First-principles data

compound  symmetry  system  method  remark  result
NiAs-type MgTe  P63/mmc, hexagonal  Cr(Mg), 1/24 substitution  DD-r2SCANH  -  total spin magnetic moment of the cell 4 μ_B; highest spin magnetic moment among all atomic sites 3.859 μ_B
Cl3MoO  C2, monoclinic  V(O)^{0}, cell size N_atoms = 30  LDA  doubtful: the moment doesn't fit the electron count, so bands are partly filled on this k-mesh  total spin magnetic moment of the cell 7.728 μ_B; highest spin magnetic moment among all atomic sites 1.395 μ_B
F6Li2MgMn  R3, rhombohedral  Pb(Li) (site 1 of 2), 1/8 substitution  WC  -  total spin magnetic moment of the cell 19 μ_B; highest spin magnetic moment among all atomic sites 4.556 μ_B
rocksalt SeSn  Fm-3m, cubic  Nb(Sn), with 6.25% niobium  PBEsol+SOC  doubtful: the moment doesn't fit the electron count, so bands are partly filled on this k-mesh  total spin magnetic moment of the cell 2.152 μ_B; highest spin magnetic moment among all atomic sites 1.544 μ_B; highest atom-resolved orbital moment m_L in absolute value 0.228 μ_B
MoSe2Te2V  P3m1, trigonal  Cr(V), 1/4 substitution  HSE06  -  total spin magnetic moment of the cell 2.999 μ_B; highest spin magnetic moment among all atomic sites 2.954 μ_B
Ga2S2Te  I41md, tetragonal  C(Ga), 1/16 substitution  r2SCAN+rVV10  -  total spin magnetic moment of the cell 1 μ_B; highest spin magnetic moment among all atomic sites 0.277 μ_B
scheelite CaO4W  -  Mn(Ca), with 25% manganese  r²SCAN  -  total spin magnetic moment of the cell 5 μ_B; highest spin magnetic moment among all atomic sites 4.565 μ_B
BiI6Na2Tl  R3, rhombohedral  V(I)^{0} (site 2 of 2), cell size N_atoms = 30  r2SCAN+D3(BJ)  -  total spin magnetic moment of the cell 1 μ_B; highest spin magnetic moment among all atomic sites 0.473 μ_B
Ac2CoO6Sn  C2/m, monoclinic  Al(Co), 1/4 substitution  r²SCAN  not the ground state  total spin magnetic moment of the cell 8 μ_B; highest spin magnetic moment among all atomic sites 2.429 μ_B
F6MnNi  R-3, rhombohedral  V(Ni)^{0}, cell size N_atoms = 32  PBEsol  doubtful: the moment doesn't fit the electron count, so bands are partly filled on this k-mesh  total spin magnetic moment of the cell 17.12 μ_B; highest spin magnetic moment among all atomic sites 2.575 μ_B
Sr2GdRuO6  P21/c  neutral Sr-on-Gd antisite, 40-atom cell  PBEsol  not the ground state  total spin magnetic moment of the cell 32 μ_B; highest spin magnetic moment among all atomic sites 6.836 μ_B
ramsdellite O2Ti  Pnma, orthorhombic  Rh(Ti), 1/8 substitution  TM  -  total spin magnetic moment of the cell 0.998 μ_B; highest spin magnetic moment among all atomic sites 0.595 μ_B
LuNbO8Si2  I-4, tetragonal  V(Nb)^{0}, cell size N_atoms = 48  r²SCAN  -  total spin magnetic moment of the cell 5 μ_B; highest spin magnetic moment among all atomic sites 0.456 μ_B
ilmenite LiNbO3  -  Hg(Li), 1/8 substitution  optB88-vdW  -  total spin magnetic moment of the cell 0.987 μ_B; highest spin magnetic moment among all atomic sites 0.318 μ_B
F6Fr2NaTl  Fm-3m, cubic  O(F), with 16.7% oxygen  r²SCAN  -  total spin magnetic moment of the cell 1 μ_B; highest spin magnetic moment among all atomic sites 0.929 μ_B
FeLa2LiO6  R-3, rhombohedral  P(Li), 1/4 substitution  r2SCAN+rVV10  not the ground state  total spin magnetic moment of the cell 14 μ_B; highest spin magnetic moment among all atomic sites 3.118 μ_B
AgO21Ti7Zn6  P1, triclinic  pair in the middle configuration  PBEsol+U  -  total spin magnetic moment of the cell 2 μ_B; highest spin magnetic moment among all atomic sites 0.625 μ_B
orthorhombic Cd2O4Sn  -  Ru(Cd), 1/8 substitution  r²SCAN  doubtful  total spin magnetic moment of the cell 0.500 μ_B; highest spin magnetic moment among all atomic sites 0.352 μ_B
NaP2SbS6  P21  As substituting for S (site 5 of 6), 1 in 24  r²SCAN  -  total spin magnetic moment of the cell 1 μ_B; highest spin magnetic moment among all atomic sites 0.355 μ_B
CuRhSe4Sn  Imma, orthorhombic  Ti(Rh), 1/4 substitution  vdW-DF-cx  doubtful: the moment doesn't fit the electron count, so bands are partly filled on this k-mesh  total spin magnetic moment of the cell 0.667 μ_B; highest spin magnetic moment among all atomic sites 0.605 μ_B
AlGa6N7  R3m, rhombohedral  Si(N) (site 1 of 7), with 4.76% silicon  LDA  doubtful: the moment doesn't fit the electron count, so bands are partly filled on this k-mesh  total spin magnetic moment of the cell 0.750 μ_B; highest spin magnetic moment among all atomic sites 0.264 μ_B
ordered In0.4Al0.6P0.6Sb0.4  R3m, rhombohedral  Mg(In) (next to 1 P and 3 Sb), 1/8 substitution  PBEsol  doubtful: the moment doesn't fit the electron count, so bands are partly filled on this k-mesh  total spin magnetic moment of the cell 0.555 μ_B; highest spin magnetic moment among all atomic sites 0.062 μ_B
MnHfF6  Fm-3m  neutral Mn-on-Hf antisite, 32-atom cell  r2SCAN+rVV10  -  total spin magnetic moment of the cell 23 μ_B; highest spin magnetic moment among all atomic sites 4.444 μ_B
Ti2CrMoC4  P-1  neutral Ti vacancy, 32-atom cell  PBEsol  -  total spin magnetic moment of the cell 0.000 μ_B; highest spin magnetic moment among all atomic sites 0.000 μ_B